Q: What does GGA-PBEsol give for Mg2Hg2Se3Te (R3m) (-2% biaxial strain in the (11-20) plane) (remark: without LO-TO splitting)?
A: The highest zone-center phonon is 309 cm-1.

Q: What does r²SCAN give for AuNb2V (Ama2) (with the lattice vectors of Nb2VRh)?
A: The mean distance to the nearest neighbour is 2.570 Å and the mean distance from the Au site to its 12 nearest neighbours is 2.811 Å.

Task: estimate the DFT-LDA result for AgO2Sr (P4/mmm) (uniaxial strain ε = -0.8% along [001]).
Answer: volume 14.0 Å³/atom

Q: What does r²SCAN give for CdLuOP (R-3m) (remark: doubtful)?
A: The mean electronic relative permittivity is 7.883 and the long-wavelength refractive index (mean over directions) is 2.808.

Task: estimate the MACE-MPA-0 (machine-learned potential) result for P4RuSn4 (P1).
Answer: lowest optical phonon at the zone centre (negative if imaginary) 78.40 cm⁻¹

Task: estimate the HSE result for Al5AsP2Sb2 (I-4m2).
Answer: lattice constant a 4.096 Å, lattice constant c 28.91 Å, density 3.528 g/cm³ and mean distance to the nearest neighbour 2.485 Å

Q: What does GGA-PBEsol give for La3BiS3 (C2/m)?
A: The lowest optical phonon at the zone centre (negative if imaginary) is 28.30 cm⁻¹.

Q: What does r²SCAN give for BiSb2Sr2 (Immm) (with the lattice vectors of Ba2BiSb2) (remark: without LO-TO splitting)?
A: The highest zone-center phonon is 120 cm-1.

Task: estimate the HSE result for CuPt2W (P4/mmm) (biaxially strained by +1.5% in the (100) plane).
Answer: density of states within about 0.2 eV of the Fermi level 0.305 states/eV per atom, mean Fermi velocity 7.535 10⁵ m/s, energy relative to the unstrained cell 9.413 meV/atom and mean in-plane stress, positive in tension 6.776 GPa

Task: estimate the HISS result for Cd4HgS2Te3 (R3m).
Answer: computed smallest direct gap 0.743 eV

Q: What does HSE give for AlLuO8Ta2 (Imm2)?
A: The computed band gap is 4.50 eV.

Q: What does rigid-ion Morse (force field) give for STO (R-3) (biaxially strained by -1.5% in the (10-10) plane)?
A: The energy relative to the unstrained cell is 4.373 meV/atom and the mean in-plane stress, positive in tension is -3.467 GPa.

Q: What does GGA-PBEsol give for Al5As4Sb (I-4m2) (uniaxial strain ε = +1% along [001])?
A: The energy relative to the unstrained cell is 0.480 meV/atom and the uniaxial stress, positive in tension is 0.669 GPa.

Q: What does rVV10 give for AlGaTe3 (Cmc21)?
A: The volume is 30.4 Å³/atom.

Task: estimate the HSE result for Al4AsN2P (R3m).
Answer: formation energy -0.64 eV/atom

Task: estimate the r²SCAN result for Ti2W5 (R-3m).
Answer: density of states within about 0.2 eV of the Fermi level 0.795 states/eV per atom